DFT results

1. LuInO2F2 (space group #7): r2SCAN highest Γ-point phonon frequency of the simulation cell 630.4 1/cm, enthalpy of mixing ΔH_mix from the P21/c end members InOF and LuOF 21.22 meV per atom
2. SnPb2SiO8 (space group #12): r2SCAN (remark: without LO-TO splitting) highest optical phonon frequency at Γ 738 1/cm
3. CaScPO (space group #51): HSE06 density ρ 2.785 g cm⁻³, average nearest-neighbor distance ⟨d_NN⟩ 2.275 angstrom, cell parameter a 6.046 angstrom, cell length b 3.986 angstrom, cell parameter along the c axis 6.531 angstrom, Ca–neighbour distance averaged over the 2 closest atoms 2.207 angstrom
4. Pd3CuSn2 (space group #123): MACE-MPA-0 (machine-learned potential) second-order elastic constant C44 24.34 GPa, Poisson's ratio from the Hill-averaged bulk and shear moduli 0.405
5. HfTiIr2Au2Ga2 (space group #115): r²SCAN+SOC (remark: doubtful: it includes the strain energy of another functional's geometry) E_form -0.5 eV/atom
6. GaAs, uniaxial strain ε = +2.4% along [111]: HSE06 theoretical band gap E_g 1.2 eV [experimental value: unstrained GaAs (sphalerite, F-43m): band gap 1.43 eV (at Γ)]
7. BaAs2B2O7 (space group #155): PBEsol elastic Debye temperature θ_D 427.8 K
8. LaCu2Sn3 (space group #191), keeping the LaCu2Ga3 lattice: HSEsol min. optical phonon freq. at Γ (imag. as negative) -80.10 1/cm
9. CaGe2Te3 (space group #71): LDA volume per atom 27 A^3/atom
10. In2AlGaP2Sb2 (space group #6): r2SCAN volume per atom 27 A^3/atom
11. CdAl4As4S (space group #160), -1% (10-10) biaxial strain: MVS theoretical band gap E_g 2.1 eV
12. CaPtP (space group #194): PET-OMat-S (machine-learned potential) modulus of rigidity (Hill average) 35.33 GPa, Young's modulus E in the Hill approximation 93.67 GPa, second-order elastic constant C11 186.0 GPa, second-order elastic constant C12 112.8 GPa, second-order elastic constant C13 46.94 GPa, second-order elastic constant C33 97.49 GPa
13. YNb2Ge2 (space group #139): mBEEF mean density of states in a window of roughly ±0.2 eV centred on E_F 0.284 states/eV per atom
14. MoW2Ru3Ni6 (space group #12): RPA@r²SCAN E_form 0.0 eV/atom
15. Ga2Al2As2PSb (space group #3): LDA volume per atom 23 A^3/atom
16. WCo4Al3 (space group #139), keeping the WRu4Al3 lattice: PBEsol (remark: without LO-TO splitting) highest optical phonon frequency at Γ 307 1/cm
17. Zr2VAl3 (space group #166), uniaxial strain ε = -2.4% along [0001]: PBEsol mean density of states in a window of roughly ±0.2 eV centred on E_F 1.012 states/eV per atom, maximum atom-resolved spin moment 0.000 μB, E_strain 6.555 meV per atom, uniaxial stress σ (positive in tension) -5.108 GPa
18. Cs2Ag2ZrS4 (space group #21): rSCAN (remark: doubtful: it includes the strain energy of another functional's geometry) E_form -1.2 eV/atom
19. ZnCd2HgS3Se (space group #6): PBEsol m_e* 0.07 m0
20. FeAsF6 (space group #148): PBEsol (remark: not the ground state) min. optical phonon freq. at Γ (imag. as negative) 44.93 1/cm
21. Hg6S2Te3Se (space group #8): PET-MAD-S 1.6 (machine-learned potential) E_form -0.2 eV/atom
22. LiAgGa2Se4 (space group I-42m), on the lattice of LiAgGa2S4: PBEsol min. optical phonon freq. at Γ (imag. as negative) 17.50 1/cm
23. MgPb2SSe2 (space group #36): PBEsol min. optical phonon freq. at Γ (imag. as negative) 33.31 1/cm
24. Te3SeO8 (space group #6): rVV10 m_e* 0.95 m0
25. Cd2Zn2Se3Te (space group #6), under +2.25% shear between [001] and [010]: M08-HX theoretical band gap E_g 4.2 eV
26. ilmenite CdSnO3 (space group #148): PBEsol E_form -1.5 eV/atom
27. CaBiSbTiO6 (space group #146): PBEsol (remark: doubtful: two programs disagree under PBEsol) n_e − n_o -0.194
28. BaLaAu2As2 (space group P-3m1): PBEsol basal-plane ρλ 19.91 10⁻¹⁶ Ω m², Poisson's ratio from the Hill-averaged bulk and shear moduli 0.292, polycrystalline longitudinal sound velocity 3.629 km s⁻¹, transverse acoustic velocity v_T in polycrystalline form 1.966 km s⁻¹, elastic Debye temperature θ_D 223.7 K
29. BaCu2As2 (space group #123), keeping the BaPd2As2 lattice: PBEsol ρλ along the c-axis 11.97 10⁻¹⁶ Ω m²
30. WO3 (space group #129): HSE06 theoretical lowest direct bandgap 1.770 eV [experimental value: WO3 (P21/c): smallest direct gap 3.5 eV (direct optical gap, photoelectrochemical)]
31. Ru5Ni (space group P-6m2), at 10 GPa: r2SCAN cell parameter a 2.662 angstrom, cell parameter along the c axis 12.43 angstrom, density ρ 12.28 g cm⁻³, average nearest-neighbor distance ⟨d_NN⟩ 2.562 angstrom, distance from nickel to the closest atom in its first coordination shell 2.527 angstrom, longest center-to-vertex distance in the Ni coordination polyhedron 2.662 angstrom
32. Sr2IrNi2 (space group Immm): r2SCAN ρ(300 K) 22 uOhm cm